Computed values

## YRu$_2$O$_5$ (space group P$\bar{1}$), non-spin-polarized
r2SCAN+rVV10 results
formation energy per atom: -1.89 eV per atom

## Hf$_2$Ni$_5$N (space group Pmma)
DFT-r2SCAN results
mass per unit volume: 11.40 g/cm3
signed distance to the hull of all other phases (positive above): 86 meV atom⁻¹
E$_{coh}$: 5.75 eV per atom
electronic density of states at the Fermi level N(E$_F$): 0.33 per eV per atom

## AgHf$_2$Se$_4$ (space group P2/m)
r2SCAN+rVV10 results
cell volume per atom: 23.2 Å^3/atom

## Li3As (space group P63/mmc)
SCAN results
mass per unit volume: 2.51 g/cm3
experimental value: density 2.42 g/cm³ (Na3As type)

## CuGeO$_3$ (space group P2$_1$/c)
r2SCAN+U results
G-modulus: 74 GPa
Young's modulus E: 194 GPa

## VMnIn$_2$ (space group P4/mbm)
DFT-r2SCAN results
magnetic moment per atom: 0.00 μB/atom

## Zr$_2$O$_2$Te (105) surface (space group I4/mmm)
DFT-r2SCAN results
work function φ: 3.48 eV

## BaZrSe$_3$ (space group Cmc2$_1$)
r2SCAN+rVV10 results
formation energy per atom: -1.89 eV per atom

## MgGa$_2$SnO$_6$ (space group Pna2$_1$)
DFT-r2SCAN results
mass per unit volume: 5.66 g/cm3
E$_{coh}$: 4.96 eV per atom

## Cr$_2$SiOSe$_4$ (space group P2$_1$)
r2SCAN+rVV10 results
mass per unit volume: 4.33 g/cm3
signed distance to the hull of all other phases (positive above): 152 meV atom⁻¹
E$_{coh}$: 4.28 eV per atom

## YPtGe (space group Pnma)
DFT (LDA) results
G-modulus: 62 GPa
Young's modulus E: 164 GPa

## TeO2 (space group P21/c)
r2SCAN+D4 results
G-modulus: 66 GPa
Young's modulus E: 169 GPa
experimental value: TeO2 (P41212): Young's modulus 45 GPa; TeO2 (tetragonal, P41212): shear modulus 18.99 GPa (298 K, Hill average from single-crystal constants, ultrasonic pulse)

## CsPbBSe$_3$ (space group P2$_1$3)
r2SCAN+rVV10 results
mass per unit volume: 5.21 g/cm3
signed distance to the hull of all other phases (positive above): 23 meV atom⁻¹
E$_{coh}$: 3.78 eV per atom

## Sc$_7$Pd$_3$H$_5$ (space group P6$_3$mc)
DFT-r2SCAN results
remark: the magnetic order is undecided
magnetic moment per atom: 0.08 μB/atom

## CuMn$_2$O$_3$ (space group C2/m)
r2SCAN+U results
maximum local moment m$_{max}$: 3.77 μB
net magnetization: 0.00 T
absolute DOS spin polarization at E$_F$: 0.00 %
ferromagnetic stabilization energy relative to the lowest competing magnetic order: -24 meV per magnetic atom

## Fe$_{11}$Ni$_9$Si$_{12}$ (space group Amm2)
DFT-r2SCAN results
bulk modulus B: 192 GPa